Calculated properties

compound, symmetry, system, method, remark, result
Ag4Au2TaNbS8, P-4m2, -2% biaxial strain in the (001) plane, PBEsol, -, strain energy 4.960 meV/atom; direction-averaged in-plane stress σip (positive for tension) -1.600 GPa
tetragonal MgZn2Se3 (magnesium zinc selenide), "I-4m2, No. 119", -3% biaxial (001) strain at constant perpendicular cell length, optPBE-vdW, -, strain energy 17.25 meV/atom; direction-averaged in-plane stress σip (positive for tension) -3.830 GPa
trigonal SnSeTe, "P-3m1, No. 164", +3% biaxial (0001) strain at constant perpendicular cell length, rVV10, -, strain energy 15.50 meV/atom; direction-averaged in-plane stress σip (positive for tension) 2.627 GPa
monoclinic InSbS3, "C2/m, No. 12", (100) plane strained biaxially by +0.5%, rVV10, -, strain energy 0.364 meV/atom; direction-averaged in-plane stress σip (positive for tension) 0.458 GPa
monoclinic In2O3 (indium oxide), "C2/m, No. 12", +3% axial strain along [100] at fixed cross-section, PET-OMAD-S (machine-learned potential), -, "strain energy 6.405 meV/atom; σ (uniaxial, tension positive) 5.350 GPa"
orthorhombic ordered In0.6Ga0.4P0.8As0.2, "Imm2, No. 44", (001) plane strained biaxially by -0.5%, PBEsol, -, strain energy 0.376 meV/atom; direction-averaged in-plane stress σip (positive for tension) -0.512 GPa
monoclinic AlIn3NP3, "Cm, No. 8", "+2.4% shear, axes [100] and [010]", PBEsol, -, strain energy 1.103 meV/atom; shearing stress (τ) 0.699 GPa
CuAl2-type Zr2Ni, -, uniaxially strained by +0.75% along [110], EAM (force field), -, "strain energy 0.409 meV/atom; σ (uniaxial, tension positive) 0.978 GPa"
orthorhombic CrSi2 (chromium silicide), "Fddd, No. 70", (001) plane strained biaxially by +3%, rev-vdW-DF2, -, strain energy 17.78 meV/atom; direction-averaged in-plane stress σip (positive for tension) 7.599 GPa
ZrO2, P42/nmc, +2% uniaxial strain along [100], rigid-ion Morse (force field), doubtful, "strain energy 4.520 meV/atom; σ (uniaxial, tension positive) 6.458 GPa"
monoclinic Sr2AuBiO6 (strontium gold bismuth oxide), "C2/m, No. 12", +1.6% biaxial (010) strain at constant perpendicular cell length, PBEsol, -, strain energy 5.261 meV/atom; direction-averaged in-plane stress σip (positive for tension) 3.391 GPa
rhombohedral Cd2Sc3InO8 (cadmium scandium indium oxide), "R-3m, No. 166", (0001) plane strained biaxially by -2.4%, PBEsol, -, strain energy 12.64 meV/atom; direction-averaged in-plane stress σip (positive for tension) -6.570 GPa
fluorite-type CoSi2, "Fm-3m, No. 225", "+6.75% shear, axes [110] and [001]", PET-OMat-S (machine-learned potential), -, strain energy 15.17 meV/atom; shearing stress (τ) 5.200 GPa
rhombohedral Li4AgCl5 (lithium silver chloride), "R3m, No. 160", uniaxially strained by +2% along [1-100], r2SCAN, -, "strain energy 0.529 meV/atom; σ (uniaxial, tension positive) 0.401 GPa"
cubic In4Sb3Bi, "P-43m, No. 215", +4.5% biaxial (001) strain at constant perpendicular cell length, BEEF-vdW, -, strain energy 30.34 meV/atom; direction-averaged in-plane stress σip (positive for tension) 2.540 GPa
rhombohedral MoSeTe, "R3m, No. 160", +3% biaxial (0001) strain at constant perpendicular cell length, vdW-DF-cx, -, strain energy 22.50 meV/atom; direction-averaged in-plane stress σip (positive for tension) 5.161 GPa
tetragonal WPd2Ag intermetallic, "P4/mmm, No. 123", (001) plane strained biaxially by +1.5%, MACE-MPA-0 (machine-learned potential), -, strain energy 5.512 meV/atom; direction-averaged in-plane stress σip (positive for tension) 3.599 GPa
cubic ordered FrBa0.5Sr0.5F3, "Fm-3m, No. 225", (111) plane strained biaxially by +2%, PBEsol, -, strain energy 2.731 meV/atom; direction-averaged in-plane stress σip (positive for tension) 0.941 GPa
rhombohedral ordered In0.75Ga0.25Se0.5S0.5, "R3m, No. 160", (0001) plane strained biaxially by +1%, PBEsol+D3, -, strain energy 1.429 meV/atom; direction-averaged in-plane stress σip (positive for tension) 0.878 GPa
Mg2CdSe2Te, Cmc21, -2% uniaxial strain along [100], PET-OMat-S (machine-learned potential), -, "strain energy 1.634 meV/atom; σ (uniaxial, tension positive) -0.866 GPa"
MgZnO2, P-4m2, -3% biaxial strain in the (001) plane, rigid-ion Morse (force field), -, strain energy 5.603 meV/atom; direction-averaged in-plane stress σip (positive for tension) -2.705 GPa
rhombohedral ordered In0.5Ga0.5N, "R3m, No. 160", +2% biaxial (0001) strain at constant perpendicular cell length, GFN1-xTB (tight binding), -, strain energy 7.174 meV/atom; direction-averaged in-plane stress σip (positive for tension) 3.638 GPa
tetragonal HfIr2Ga intermetallic, "I4/mmm, No. 139", (001) plane strained biaxially by -1.6%, PET-OMat-S (machine-learned potential), -, strain energy 7.079 meV/atom; direction-averaged in-plane stress σip (positive for tension) -4.553 GPa
AlB2N3, Cm, -2% uniaxial strain along [100], vdW-DF-cx, -, "strain energy 2.587 meV/atom; σ (uniaxial, tension positive) -4.902 GPa"
trigonal Eu2O2Se, "P-3m1, No. 164", -3% axial strain along [11-20] at fixed cross-section, SevenNet-l3i5 (machine-learned potential), -, "strain energy 5.917 meV/atom; σ (uniaxial, tension positive) -3.317 GPa"
orthorhombic MgCu2SiS4, "Pmn2_1, No. 31", (010) plane strained biaxially by -2.4%, PBEsol, -, strain energy 8.606 meV/atom; direction-averaged in-plane stress σip (positive for tension) -3.091 GPa
InGa3NP2As, Pmm2, -1.5% biaxial strain in the (001) plane, PBEsol, -, strain energy 3.646 meV/atom; direction-averaged in-plane stress σip (positive for tension) -2.051 GPa
zincblende HgSe, "F-43m, No. 216", uniaxially strained by -1.5% along [111], MACE-MPA-0 (machine-learned potential), -, "strain energy 1.142 meV/atom; σ (uniaxial, tension positive) -0.770 GPa"
trigonal In5AlAs6 (indium aluminum arsenide), "P3m1, No. 156", uniaxially strained by -1.5% along [1-100], r2SCAN, -, "strain energy 1.599 meV/atom; σ (uniaxial, tension positive) -1.234 GPa"
trigonal Ge3N4, "P31c, No. 159", uniaxially strained by +2.4% along [11-20], PBEsol, doubtful: two programs disagree under PBEsol, strain energy 5.225 meV/atom
zinc-blende MgSe, F-43m, +2.25% biaxial strain in the (111) plane, PBEsol+D3, -, strain energy 5.972 meV/atom; direction-averaged in-plane stress σip (positive for tension) 1.736 GPa
lithium niobate-type ZnGeO3, -, "+1.8% shear, axes [1-100] and [11-20]", r2SCAN, -, strain energy 1.183 meV/atom; shearing stress (τ) 2.221 GPa